Computed values

We ran PBE0-D3(BJ) on the gas-phase reaction AlEt3(AsH3) → AlEt3 + AsH3 (remark: this method missed its lab check) and found that its DH_298 (bond dissociation enthalpy) is 41.8 kJ mol⁻¹ and its entropy of reaction at 298 K and 1 bar is 140 J/(mol K).

We ran r2SCAN-D4//PBE0-D3(BJ) on the gas-phase reaction GeMe3Cl → GeMe2Cl + Me and found that its DH_298 (bond dissociation enthalpy) is 308.8 kJ mol⁻¹.

We ran ωB97M-V//PBE0-D3(BJ) on the gas-phase reaction Ru(hfac)2(CO)2 → Ru(hfac)(CO)2 + hfac (hfac: hexafluoroacetylacetonato) (remark: not checked against measurements) and found that its DH_298 (bond dissociation enthalpy) is 336.8 kJ mol⁻¹, its Gibbs free energy of reaction at 298 K and 1 bar is 265 kJ mol⁻¹, its Gibbs free energy of reaction at 500 K and 1 bar is 215 kJ mol⁻¹ and its Gibbs free energy of reaction at 700 K and 1 bar is 165 kJ mol⁻¹.

When the gas-phase reaction Mo(NtBu)2I2 → Mo(NtBu)2I + I is calculated with ωB97M(2)//PBE0-D3(BJ), the DH_298 (bond dissociation enthalpy) is 301.4 kJ mol⁻¹.

When the gas-phase reaction Zr(NMe2)2(OH)2 → Zr(NMe2)2(OH) + OH is calculated with PBE0-D3(BJ) (remark: not checked against measurements), the DH_298 (bond dissociation enthalpy) is 505.5 kJ mol⁻¹ and the entropy of reaction at 298 K and 1 bar is 138 J/(mol K).

We ran ωB97M(2)//PBE0-D3(BJ) on the gas-phase reaction ZnMe(acac) → ZnMe + acac (acac: acetylacetonato) (remark: not checked against measurements) and found that its DH_298 (bond dissociation enthalpy) is 416.0 kJ mol⁻¹.

We ran ωB97M-V//PBE0-D3(BJ) on the gas-phase reaction TaCl4(NEtMe) → TaCl4 + NEtMe (remark: not checked against measurements) and found that its DH_298 (bond dissociation enthalpy) is 298.3 kJ mol⁻¹, its Gibbs free energy of reaction at 298 K and 1 bar is 241 kJ mol⁻¹, its Gibbs free energy of reaction at 500 K and 1 bar is 202 kJ mol⁻¹ and its Gibbs free energy of reaction at 700 K and 1 bar is 165 kJ mol⁻¹.

We ran ωB97M(2)//PBE0-D3(BJ) on the gas-phase reaction ScCp2(vinyl) → ScCp2 + vinyl (remark: not checked against measurements) and found that its DH_298 (bond dissociation enthalpy) is 313.0 kJ mol⁻¹.

We ran CCSD(T)//PBE0-D3(BJ) on the gas-phase reaction W(vtms)(CO)5 → W(CO)5 + SiMe3(vinyl) (vtms: vinyltrimethylsilane) and found that its DH_298 (bond dissociation enthalpy) is 150.1 kJ mol⁻¹.

When the gas-phase reaction SiBr(NMe2)3 → SiBr(NMe2)2 + NMe2 is calculated with ωB97M(2)//PBE0-D3(BJ) (remark: not checked against measurements), the DH_298 (bond dissociation enthalpy) is 412.3 kJ mol⁻¹.

When the gas-phase reaction AlHCl2 → AlHCl + Cl is calculated with ωB97M-V//PBE0-D3(BJ) (remark: not checked against measurements), the DH_298 (bond dissociation enthalpy) is 499.8 kJ mol⁻¹, the Gibbs free energy of reaction at 298 K and 1 bar is 460 kJ mol⁻¹, the Gibbs free energy of reaction at 500 K and 1 bar is 432 kJ mol⁻¹ and the Gibbs free energy of reaction at 700 K and 1 bar is 405 kJ mol⁻¹.

When the gas-phase reaction SH2 → SH + H is calculated with r2SCAN-D4//PBE0-D3(BJ) (remark: not checked against measurements), the DH_298 (bond dissociation enthalpy) is 372.2 kJ mol⁻¹.

When the gas-phase reaction WCl2(OH)4 → WCl2(OH)3 + OH is calculated with PBE0-D3(BJ) (remark: not checked against measurements), the DH_298 (bond dissociation enthalpy) is 299.3 kJ mol⁻¹ and the entropy of reaction at 298 K and 1 bar is 163 J/(mol K).

When the gas-phase reaction Si(OMe)3(OtBu) → Si(OMe)2(OtBu) + OMe is calculated with PBE0-D3(BJ) (remark: not checked against measurements), the DH_298 (bond dissociation enthalpy) is 487.7 kJ mol⁻¹ and the entropy of reaction at 298 K and 1 bar is 185 J/(mol K).

When the gas-phase reaction BBr3(thf) → BBr3 + THF (thf: tetrahydrofuran) is calculated with PBE0-D3(BJ) (remark: this method missed its lab check), the DH_298 (bond dissociation enthalpy) is 76.4 kJ mol⁻¹ and the entropy of reaction at 298 K and 1 bar is 176 J/(mol K).

When the gas-phase reaction SnCl4(NH3) → SnCl4 + NH3 is calculated with r2SCAN-D4//PBE0-D3(BJ) (remark: not checked against measurements), the DH_298 (bond dissociation enthalpy) is 65.7 kJ mol⁻¹.

We ran ωB97M(2)//PBE0-D3(BJ) on the gas-phase reaction ZnMe2(NMe3) → ZnMe2 + NMe3 (remark: not checked against measurements) and found that its DH_298 (bond dissociation enthalpy) is 41.5 kJ mol⁻¹.

When the gas-phase reaction NbO(NMe2)3 → NbO(NMe2)2 + NMe2 is calculated with CCSD(T)//PBE0-D3(BJ) (remark: not checked against measurements), the DH_298 (bond dissociation enthalpy) is 350.8 kJ mol⁻¹.

We ran CCSD(T)//PBE0-D3(BJ) on the gas-phase reaction AsMe2(OEt) → AsMe2 + OEt (remark: not checked against measurements) and found that its DH_298 (bond dissociation enthalpy) is 304.5 kJ mol⁻¹.

When the gas-phase reaction GaCl2(NEt2) → GaCl2 + NEt2 is calculated with ωB97M-V//PBE0-D3(BJ) (remark: not checked against measurements), the DH_298 (bond dissociation enthalpy) is 302.8 kJ mol⁻¹, the Gibbs free energy of reaction at 298 K and 1 bar is 247 kJ mol⁻¹, the Gibbs free energy of reaction at 500 K and 1 bar is 207 kJ mol⁻¹ and the Gibbs free energy of reaction at 700 K and 1 bar is 167 kJ mol⁻¹.

We ran r2SCAN-D4//PBE0-D3(BJ) on the gas-phase reaction Se(OH) → Se + OH (remark: not checked against measurements) and found that its DH_298 (bond dissociation enthalpy) is 276.7 kJ mol⁻¹.

When the gas-phase reaction Be(NEt2)2 → Be(NEt2) + NEt2 is calculated with PBE0-D3(BJ) (remark: not checked against measurements), the DH_298 (bond dissociation enthalpy) is 410.1 kJ mol⁻¹ and the entropy of reaction at 298 K and 1 bar is 179 J/(mol K).

When the gas-phase reaction Si(SiH3)(OMe)3 → Si(SiH3)(OMe)2 + OMe is calculated with ωB97M(2)//PBE0-D3(BJ) (remark: not checked against measurements), the DH_298 (bond dissociation enthalpy) is 494.2 kJ mol⁻¹.

We ran PBE0-D3(BJ) on the gas-phase reaction ZnMeI → ZnMe + I and found that its DH_298 (bond dissociation enthalpy) is 331.8 kJ mol⁻¹ and its entropy of reaction at 298 K and 1 bar is 127 J/(mol K).

We ran r2SCAN-D4//PBE0-D3(BJ) on the gas-phase reaction Ca(NMe2)2 → Ca(NMe2) + NMe2 (remark: not checked against measurements) and found that its DH_298 (bond dissociation enthalpy) is 244.8 kJ mol⁻¹.

When the gas-phase reaction Ga(OEt)3 → Ga(OEt)2 + OEt is calculated with r2SCAN-D4//PBE0-D3(BJ) (remark: not checked against measurements), the DH_298 (bond dissociation enthalpy) is 336.3 kJ mol⁻¹.

We ran PBE0-D3(BJ) on the gas-phase reaction Sn(iPr-fmd)2 → Sn(iPr-fmd) + iPr-fmd (iPr-fmd: N,N'-diisopropylformamidinato) (remark: not checked against measurements) and found that its DH_298 (bond dissociation enthalpy) is 293.8 kJ mol⁻¹ and its entropy of reaction at 298 K and 1 bar is 222 J/(mol K).

We ran r2SCAN-D4//PBE0-D3(BJ) on the gas-phase reaction As(NEt2)3 → As(NEt2)2 + NEt2 (remark: not checked against measurements) and found that its DH_298 (bond dissociation enthalpy) is 200.7 kJ mol⁻¹.

We ran CCSD(T)//PBE0-D3(BJ) on the gas-phase reaction Pd(allyl)(hfac) → Pd(hfac) + allyl (hfac: hexafluoroacetylacetonato) (remark: not checked against measurements; the program warned about an electronic state) and found that its DH_298 (bond dissociation enthalpy) is 317.6 kJ mol⁻¹.

When the gas-phase reaction SiCl3(OSiH3) → SiCl3 + OSiH3 is calculated with CCSD(T)//PBE0-D3(BJ) (remark: not checked against measurements), the DH_298 (bond dissociation enthalpy) is 569.4 kJ mol⁻¹.

We ran r2SCAN-D4//PBE0-D3(BJ) on the gas-phase reaction Ca(C5Me5)2 → Ca(C5Me5) + C5Me5 (remark: not checked against measurements) and found that its DH_298 (bond dissociation enthalpy) is 324.5 kJ mol⁻¹.

When the gas-phase reaction NH2F → NHF + H is calculated with r2SCAN-D4//PBE0-D3(BJ) (remark: not checked against measurements), the DH_298 (bond dissociation enthalpy) is 356.9 kJ mol⁻¹.